Calculations on O4 Ti1 W1 (Pnc2) (ε = -2.4% along [100], all other strain components zero) with PET-OMAD-S (machine-learned potential) yield an E_strain of 6.767 meV/atom and a stress along the uniaxial loading direction (positive for tension) of -8.524 GPa.
Calculations on Cd2 Cl1 P1 (R3m) (+2.4% (0001) biaxial strain) with PBEsol yield an E_strain of 9.176 meV/atom and a mean biaxial stress (tension positive) of 2.321 GPa.